Computed values

formula & system & method & remark & built-in potential V_bi (n-type Schottky barrier at the top electrode minus that at the bottom, at D = 0) [V] \\
\hline
short-circuited Mo(110)/Pca2_1-Hf0.5Zr0.5O2(001)/Mo(110) heterostructure & 8 cation planes thick, ordered alloy, bcc Mo strained to fit the film, abrupt single-domain model, polarization counted from cubic fluorite, with 1 O removed for each outermost cation at its top interface & LDA on r²SCAN+rVV10 geometries & not checked against measurements; such voltages were far off in lab checks, mostly with the wrong sign & -0.55 \\
short-circuited W(110)/Pca2_1-Hf0.5Zr0.5O2(001)/W(110) heterostructure & 8-cation-layer ordered-alloy film, bcc-W electrodes strained to the film lattice, monodomain, sharp interfaces, P relative to cubic fluorite, top interface with 1/6 extra O per terminal cation & LDA on r²SCAN+rVV10 geometries & not checked against measurements; such voltages were far off in lab checks, mostly with the wrong sign & -0.01 \\
short-circuited Ru(0001)/Pca2_1-Hf0.5Zr0.5O2(111)/Ru(0001) heterostructure & 6 cation planes thick, ordered alloy, hcp Ru strained to fit the film, abrupt single-domain model, polarization counted from cubic fluorite, with Al in place of all the outermost cations and 1/2 O removed for each outermost cation at its top interface & PBEsol on r²SCAN+rVV10 geometries & not checked against measurements; such voltages were far off in lab checks, mostly with the wrong sign & 0.00 \\
wurtzite-type Al0.67Sc0.33N(0001) capacitor with Ti-terminated TiN(111) electrodes at zero bias & 8 cation planes thick, ordered alloy with zigzag chains of the rarer cation, rock-salt TiN strained to fit the film, abrupt single-domain model, with 2/3 N added for each outermost cation at its top interface & LDA on r²SCAN+rVV10 geometries & not checked against measurements; the electrode is strained by up to 5.6%; an electrode reconstructed; such voltages were far off in lab checks, mostly with the wrong sign & 0.61 \\
(001)-oriented polar orthorhombic Hf0.5Zr0.5O2 (space group Pca2_1) between short-circuited titanium-terminated TiN(111) electrodes & 8 cation planes thick, ordered alloy, rock-salt TiN strained to fit the film, abrupt single-domain model, polarization counted from cubic fluorite, with 1/2 O removed for each outermost cation at its top interface & RPBE on r²SCAN+rVV10 geometries & not checked against measurements; such voltages were far off in lab checks, mostly with the wrong sign & 0.15 \\